* CSi7Sn8 in P1, bismuth at the silicon position (site 7 of 7), 1 in 14: r²SCAN+SOC average DOS within approximately ±0.4 eV of the Fermi level 0.167 states/eV per atom